Simulation summary

Compound & Space group & System & Method & Remark & Result \\
\hline
gas-phase reaction SiMe3(OSiH3) → SiMe3 + OSiH3 & - & - & r2SCAN-D4//PBE0-D3(BJ) & not checked against measurements & bond dissociation enthalpy at 298 K 537.1 kJ/mol \\
gas-phase ion-pair formation e⁻ + Mg(NH2)(OtBu) → Mg(NH2)⁻ + OtBu⁺ (rearranged) + e⁻ & - & - & r2SCAN-D4//ωB97X-D3(BJ) & not checked against measurements & thermochemical threshold energy at 0 K 8.94 eV \\
ScAl7N8 & Cm, No. 8 & Zn_Al, ordered-alloy cell, site 2a, N coordination number 4, mean interatomic distance to these N atoms 1.91 Å & r2SCAN with HSE06 band edges & a further charge may be stable; this method missed its lab check & highest stable charge 0.00 e; lowest stable charge -1 e \\
alpha-quartz SiO2 & P3221 & Ga migration by the interstitial mechanism, path: the lowest for long-range travel along one line, charge +3 & HSE06 & a rival form or path lies close; a loosely converged saddle; not checked against measurements & migration volume (positive if pressure raises the barrier) -9.1 Å³; slope of the migration barrier with tensile biaxial strain in the (001) plane 3 meV/%; slope of the migration barrier with tensile strain under uniaxial stress along [100] (minimum over orientations) -14 meV/%; slope of the migration barrier with tensile strain under uniaxial stress along [100] (maximum over orientations) 32 meV/% \\
non-defect Al-O bond near the interface of a-InGaZnO4 covered by a-Al2O3 & - & 0.3 Å into the amorphous InGaZnO4 from interface 1, total charge 0, reaction: among the atoms of Al-O + HF, a step that breaks In-O, In-O, In-O, In-O, In-O, O-Al and O-H and forms In-F, In-O, In-O, In-O, In-O, O-Al and O-H & r2SCAN & one path at one site in one model; a more direct path may be much lower; may include a change elsewhere in the stack; not checked against measurements & energy of the transition state relative to the neutral site alone and HF in the gas 0.92 eV \\
gas-phase dissociative electron attachment e⁻ + GaMe3 → GaMe2⁻ + CH3 & - & - & B2GP-PLYP-D3(BJ)//ωB97X-D3(BJ) & not checked against measurements & thermochemical threshold energy at 0 K 2.24 eV \\
AlH(CH3)I* dissociation to AlH(CH3)* + I* on the (110) face of the γ phase of TiAl, Al-terminated & - & - & rev-vdW-DF2 & - & Al-I distance in the transition state (breaking bond) 3.35 Å; magnitude of the transition state's imaginary frequency (rigid slab) 27 cm-1; net Bader charge on the adsorbate in the transition state -1.17 e; zero-point correction to the forward barrier -0.01 eV \\
oxygen vacancy (V_O) in amorphous indium gallium zinc oxide with In:Ga:Zn = 3:1:1 & - & 168-atom model no. 6 & HSE06 (relaxed in HSE06) + transition-state theory with r2SCAN prefactors & a learned potential made the glass; not checked against measurements & log10 of the defect's diffusivity in cm²/s (charge +2, at 100 °C) -23.5; log10 of the defect's diffusivity in cm²/s (charge +2, at 200 °C) -18.3; log10 of the defect's diffusivity in cm²/s (charge +2, at 300 °C) -14.9; log10 of the defect's diffusivity in cm²/s (charge +2, at 400 °C) -12.6 \\
neutral loss of NH2 on electron ionization of gaseous WO(NH2) (products: WO⁺ + NH2 + 2 e⁻) & - & - & ωB97M-V//ωB97X-D3(BJ) & not checked against measurements & thermochemical threshold energy at 0 K 11.91 eV \\
the aqueous cleavage of the Ge-Si bond of GeH(SiH3)F-SiH3 (a cluster model of SiGe) by OH⁻ & - & 3 further explicit waters, etchant at 1 mol/L, associative path & PBE0-D3(BJ)/SMD//B3LYP-D4 & this method missed its lab check; no saddle was found, so a constrained structure stands in for it & Gibbs energy of the second transition state relative to the separated reactants (Ge-O forms and Ge-Si breaks, 25 °C) 156.0 kJ/mol \\
2H-aluminum nitride & - & Fe_Al, 1 × 10^20 defects per cm^3, each with charge -1 and 4 unpaired electrons, no phonon scattering by free carriers & r2SCAN + T-matrix and Boltzmann transport & this method missed its lab check on dopants that give free carriers; the defect's scattering is probably a little low; leaves out scattering by the defect's spin or reorientation & mean phonon-defect scattering rate from the force-constant change alone (2 THz) 0.28 ns⁻¹; mean phonon-defect scattering rate from the force-constant change alone (3 THz) 1.6 ns⁻¹; mean phonon-defect scattering rate from the force-constant change alone (4 THz) 9.5 ns⁻¹; mean phonon-defect scattering rate from the force-constant change alone (6 THz) 110 ns⁻¹; mean phonon-defect scattering rate from the force-constant change alone (8 THz) 85 ns⁻¹; mean phonon-defect scattering rate from the force-constant change alone (12 THz) 82 ns⁻¹ \\
monoclinic zirconium dioxide & - & N_O, 4e Wyckoff site with mixed coordination by zirconium (3) and oxygen (1), ⟨d⟩ = 2.21 Å over all neighbours & DD-RSH-CAM & a charge may not be stable; this method missed its lab check on levels & zero phonon line (electron capture at charge 0) 3.49 eV; relaxation energy (electron capture at charge 0) 1.23 eV; mean phonon energy (electron capture at charge 0) 56 meV; lower bound on the Huang Rhys factor (electron capture at charge 0) 22.1; classical barrier to nonradiative capture (electron capture at charge 0) 1.04 eV; emission peak if radiative (electron capture at charge 0) 2.26 eV \\
pristine tungsten (100) surface & - & one impact of a neutral 25 eV He atom, normal incidence, impact parameters 0.42 Å to top-layer W and 1.76 Å to W at depth 1.5 Å, slab at 0 K, depth measured from the topmost host atom, positive inward & r2SCAN molecular dynamics & one trajectory, not a mean & gain in potential energy (at 13 fs) 1.16 eV; gain in potential energy (at 15 fs) 0.48 eV; gain in potential energy (at 16.9 fs) 0.22 eV; gain in potential energy (at 20.8 fs) 0.17 eV; gain in potential energy (at 22.7 fs) 0.19 eV; gain in potential energy (at 62.9 fs) 1.10 eV \\
initially bare m-HfO2(-111) after substitution of 5.3 O/nm² by 2 Cl per O removed & - & removal of one surface atom as HfCl4(g), surface unit cell of 1.31 nm² & RPBE//r2SCAN+rVV10 & not checked against measurements; a rebuilt layer, which a real surface needn't reach; an upper bound & removal energy (at the easiest site found, with any ligands taken from the surface) -0.33 eV \\
GeMe4 adsorbed on bare Cu(111) & - & not dissociated, surface concentration 1.14E14 cm-2 & r2SCAN+rVV10 & this method missed its lab check & adsorption energy (negative if bound) -0.47 eV \\
the reaction BHF2* → BF2* + H* on Rh(111) & - & - & harmonic transition-state theory on RPBE//rev-vdW-DF2 & no saddle, as the path falls straight to the products; a reactant or product has no intact minimum & log10 of the backward rate constant in s⁻¹ (300 °C, per site at unit coverages) 7.5 \\
h-boron nitride & - & V_B, at the measured lattice, charge -1, spin 1, about D3h symmetry, nucleus: N with 2 B at 1.40 Å, with the most spin, mean of 3 alike & DD-PBE0 on HSE06 geometries & - & isotropic ¹⁴N hyperfine coupling a 56.0 MHz; axial ¹⁴N hyperfine coupling b (A∥ = a + 2b) 14.7 MHz; quadrupole coupling eQVzz/h of ¹⁴N 2.12 MHz; net spin on the atom (in its Voronoi cell) 0.593 electrons \\
gaseous Se(NMe2) & - & name: (dimethylamido)selenium & binary-encounter-Bethe (BEB) theory on Hartree-Fock orbitals with an ωB97M-V threshold & not checked against measurements & peak total electron-impact ionization cross section 11.9 Å²; electron energy at the peak of the ionization cross section 68 eV \\
amorphous indium gallium zinc oxide with an atomic ratio of In:Ga:Zn = 1:1:4 & - & O atom (bonded to 1 In, 1 Ga and 1 Zn; 2.72 Å from the defect) at an O vacancy holding one H (charge -1; as H on metal; the missing O was bonded to 1 Ga and 2 Zn; nearest metals Ga at 1.9 Å, Zn at 2.0 Å, Zn at 2.5 Å, Zn at 3.5 Å and Zn at 3.6 Å) & r2SCAN & not checked against measurements; a learned potential made the glass; metals trap two of the electrons, and in HSE06 such forms are almost never as stable as charge +1; includes a lasting rearrangement of the glass; without the cell's charged background, about 0.2 eV higher per unit of positive charge; with the core hole its sign may differ & initial-state O 1s binding-energy shift (relative to its element's mean in the defect-free film) -0.33 eV; initial-state O 1s binding-energy shift (relative to the same atom without the defect) 0.04 eV \\
the intermediate in the aqueous cleavage of the Si-H bond of Si(GeH3)(OH)2-H (a cluster model of SiGe) by OH⁻ & - & 3 further explicit waters, etchant at 1 mol/L, associative path; at this point: adduct & ωB97M-V/SMD//B3LYP-D4 & - & Si-H Wiberg bond order (bond to the leaving group) 0.81; intrinsic atomic orbital charge on the central Si 1.39 e; intrinsic atomic orbital charge on the leaving H -0.24 e \\
tetragonal STO & - & V_Ti-V_O complex, charge -2, on the O site with 2 Ti at 1.96 Å and 4 Sr at 2.67 to 2.85 Å & r2SCAN & - & Bader charge of O (one atom 2.2 Å from the defect's centre) -1.22 e; Bader charge of O (mean over 3 atoms 2.3 Å from the defect's centre) -1.23 e; Bader charge of Sr (mean over 2 atoms 2.9 Å from the defect's centre) 1.61 e; Bader charge of Sr (mean over 2 atoms 3.0 Å from the defect's centre) 1.62 e; Bader charge of Ti (one atom 3.0 Å from the defect's centre) 2.18 e; Bader charge of O (one atom 3.1 Å from the defect's centre) -1.24 e \\
C2H4 adsorbed on Al/Sc-terminated Al3Sc(111) & - & - & rev-vdW-DF2 & - & shortest bond from adsorbate C to surface Al 2.14 Å; shortest bond from adsorbate C to surface Sc 2.32 Å; shortest bond from adsorbate H to surface Sc 2.24 Å; longest C-H bond length within the adsorbate 1.12 Å; C-C bond length within the adsorbate 1.53 Å \\
monoclinic P21/c Hf0.5Zr0.5O2 with 3.12% anion-site N doping and 1.56% of O sites vacant for charge compensation & - & zero external stress, random alloy modelled by one Hf16Zr16O61N2 SQS & r2SCAN+rVV10 & - & mean Born effective charge of Hf 5.13 e; mean Born effective charge of Zr 5.23 e; mean Born effective charge of O -2.61 e; mean Born effective charge of N -3.12 e \\
the gas-phase dissociative electron attachment e⁻ + SeH(vinyl) → Se(vinyl) + H⁻ & - & - & r2SCAN-D4//ωB97X-D3(BJ) & not checked against measurements & thermochemical threshold energy at 0 K 2.34 eV \\
polar orthorhombic (Pca21) Hf0.5Zr0.5O2 with Al on 6.25% of the cation sites, compensating vacancies on 1.56% of the O sites and uncompensated vacancies on 3.12% of the O sites & - & stress-free, one quasi-random Hf15Zr15Al2O61 cell, single domain, axis 1 the long one and 3 along the polarization as counted from fluorite & r2SCAN & not checked against measurements & elastic constant C11 320 GPa; elastic constant C22 374 GPa; elastic constant C33 362 GPa; elastic constant C23 123 GPa; elastic constant C13 90 GPa; elastic constant C12 124 GPa \\
clean (100) surface of TiN & - & reaction MoO2Cl2 → MoO2Cl* + Cl* at a full inhibitor layer of pyridine (bound by pyridine → C5H4N* + ½ H2; 4.5 per nm²), less one molecule per cell,, 1.78 nm² supercell, gas pressure 10 Pa & transition-state theory on r2SCAN+rVV10 & not checked against measurements; from a constrained structure, not a true saddle; with estimated vibrations & log10 of the reverse rate constant in s⁻¹ (400 °C) 9.8 \\
NH3* + O* → NH2* + OH* on the Si-terminated (10-11) surface of hexagonal MoSi2 & - & - & harmonic transition-state theory on r2SCAN+rVV10//rev-vdW-DF2 & the same calculation in rev-vdW-DF2 missed its lab check on barriers; a lower minimum lies just before the saddle & log10 of the forward rate constant in s⁻¹ (200 °C, per site at unit coverages) 13.0; log10 of the forward rate constant in s⁻¹ (300 °C, per site at unit coverages) 13.1; log10 of the forward rate constant in s⁻¹ (400 °C, per site at unit coverages) 13.1 \\
F dopant at the O site of amorphous In-Zn-O with cation ratio In:Zn = 1:1 & - & fluorine incorporated as fluoride, binding three indium atoms at 2.24, 2.31 and 2.32 Å, defect charge +1 & r2SCAN & a learned potential made the glass & highest harmonic wavenumber of the defect's atoms, with the host held 321 cm-1; Bader charge of that F -0.80 e \\
surface step Al(CH3)2* + CuCl* → Al(CH3)2Cl* + Cu* on the aluminum-terminated (001) face of θ-CuAl2 & - & - & optB88-vdW//rev-vdW-DF2 & the same calculation in rev-vdW-DF2 missed its lab check; the saddle is only one stage's, and another may be higher; a lower minimum lies just before the saddle; DFT didn't follow the whole path; the top lies below the separated reactants or products & activation barrier from the separately adsorbed reactants -0.05 eV \\
transfer of the N(CH3)2 ligand from adsorbed Mo(N(CH3)2) to the Mo(111) surface, giving Mo* and N(CH3)2* & - & - & rev-vdW-DF2 & this method puts whole depositions too far uphill & reaction energy (each species adsorbed separately) 0.22 eV \\
anatase (titanium dioxide) & - & Fe_Ti, charge -2, spin 2, about D2d symmetry, nucleus: Fe with 6 O at 2.04 to 2.11 Å, part of the defect and with the most spin & DD-PBE0 on HSE06 geometries & - & net spin on the atom (in its Voronoi cell) 3.788 electrons \\
hexagonal La2O3 & P-3m1 & B on O's site, on the 1a site with 6 La + 6 O neighbours at a mean 2.94 Å & r2SCAN with HSE06 band edges & r2SCAN misplaces the host's 4f levels; an unsure finite-size correction; the host's gap may be too narrow & transition level above valence band (+5/+1) 3.41 eV; transition level below conduction band (+5/+1) 1.87 eV \\